Computed values

HSE06 gives oxygen vacancy near the HfSiO4/Si(001) interface (1.2 Å into the amorphous HfSiO4 from interface 2, the lower (001) face of Si against HfSiO4, at a site bonded to 1 Hf + 1 Si, Fermi level at the VBM of Si, against O2 molecules) (remark: one site in one model; not checked against measurements) a defect formation energy in charge state +1 of 6.05 eV and a defect formation energy in charge state 0 of 5.74 eV.
ωB97X-D3(BJ) gives the product complex of the gas-phase ligand exchange Ir(acac)3 + AlH3 → IrH(acac)2 + AlH2(acac) (singlet; acac: acetylacetonate) an entropy minus the summed entropies of the isolated reactants, all at 1 bar and 298 K of -144.9 J/(mol K), a length of the extra iridium-aluminum bond connecting the two reaction partners of 2.64 Å, an order of the additional iridium-aluminum bond between the two reacting species from Mayer analysis of 0.29, a length of the extra iridium-hydrogen bond connecting the two reaction partners of 1.77 Å, an order of the additional iridium-hydrogen bond between the two reacting species from Mayer analysis of 0.34 and a length of the extra oxygen-aluminum bond connecting the two reaction partners of 2.06 Å.
LAK ΔSCF on r2SCAN geometries predicts that a Ga atom (with a share of the trapped electrons; neighbours O at 1.87, 1.89 and 1.92 Å; nearest metal Zn at 2.35 Å; 3.46 Å from the defect) at interstitial H (charge -1; as a hydroxyl; nearest metals Zn at 2.6 Å, In at 2.7 Å, Ga at 3.4 Å, Ga at 3.5 Å and Zn at 3.6 Å) in a-InGaZnO4 (low density, 5.24 g/cc) (remark: not checked against measurements; a learned potential made the glass; metals trap two of the electrons, and in HSE06 such forms are almost never as stable as charge +1; includes a lasting rearrangement of the glass; without the cell's charged background, about 0.2 eV higher per unit of positive charge) has a Ga 2p core-level binding energy shift relative to the Ga average in the defect-free film of -0.43 eV.
r2SCAN on r2SCAN+rVV10 geometries predicts that an N atom (bonded to 2 C, and to In of the surface) of intact adsorbed pyridine on bare (110) face of InP (coverage = 0.68/nm2) (remark: less sure, as electrons probably drifted into a level that the hole pulls down) has a Q_Bader of N (final state, incl. core-hole charge) of -1.24 e and a number of electrons gained by the adsorbate on core-hole formation from Bader analysis, which overestimates the charge transfer of 0.42.